compound	space group	case	theory	result
C4 Hf1 Si3	P3m1	at p = 20 GPa	LAK	harmonic average of the effective mass of holes over crystal directions 2.420 m0
O6 Sn1 Sr2 Ti1	I4/m	-	PBEsol	calculated energy gap 3.05 eV